DFT results

formula  symmetry  system  theory  Seebeck coefficient without doping at 600 K [μV/K]
SnGe4Te5  R3m  temperature: 600, bands: hse06  Boltzmann transport at a constant relaxation time (r²SCAN's bands fitted to HSE06's, with spin-orbit coupling)  -242